Calculated properties

4H-CSi, B<sub>C</sub>–S<sub>C</sub> complex, energetically preferred configuration in each charge state by DD-r²SCAN (remark: not checked against measurements) => transition level above valence band (0/-1) 3.19 eV, pressure coefficient of the transition level's height above the valence band (0/-1) 7 meV/GPa, pressure coefficient of the transition level's depth below the conduction band (0/-1) -4 meV/GPa
wurtzite AlN [P6<sub>3</sub>mc], Pd<sub>Al</sub>, spin state with total moment 1 μB for defect charge +2 and 2 μB for defect charge +1 by DD-r²SCAN => transition level above valence band (+2/+1) 0.54 eV, transition level below conduction band (+2/+1) 6.11 eV
o-HfO<sub>2</sub> [Pca2<sub>1</sub>], N<sub>O</sub>, O site surrounded by 4 Hf atoms averaging 2.18 Å away, m<sub>tot</sub>(q = +7) = 0 μB, m<sub>tot</sub>(q = +6) = 1 μB by HSE06 (remark: it has rearranged away from the named sites; one charge is never the lowest (negative U); an unsure charge correction; a lower structure may be missing) => transition level above valence band (+7/+6) 1.36 eV, transition level below conduction band (+7/+6) 4.73 eV
diamond cubic Si [Fd-3m], Bi<sub>Si</sub>–Si<sub>i</sub> complex, total magnetic moment 0 μB for q = +1 and 1 μB for q = 0, metastable configuration at q = 0 by HISS (remark: this method missed its lab check) => transition level above valence band (+1/0) 1.19 eV, transition level below conduction band (+1/0) 0.23 eV
single Zr atom adsorbed on a suspended h-BN monolayer by HSE06 (remark: the electrons may not be bound; such values missed their lab check) => transition level above valence band (0/-1) 5.51 eV, transition level relative to the vacuum level (0/-1) -1.05 eV
zinc-blende GaAs [F-43m], Sn on Ga's site next to a vacancy of Ga, in its lowest form at each charge by r2SCAN => transition level above valence band (0/-1) 0.15 eV, pressure coefficient of the transition level's height above the valence band (0/-1) -9 meV/GPa, pressure coefficient of the transition level's depth below the conduction band (0/-1) 119 meV/GPa
monoclinic O<sub>2</sub>Zr [P2<sub>1</sub>/c], Sr<sub>Zr</sub>–Ti<sub>Zr</sub> complex, energetically preferred configuration in each charge state by DD-r²SCAN (remark: the pair may not be bound; not checked against measurements) => transition level above valence band (-2/-3) 4.72 eV, pressure coefficient of the transition level's height above the valence band (-2/-3) 22 meV/GPa, pressure coefficient of the transition level's depth below the conduction band (-2/-3) -20 meV/GPa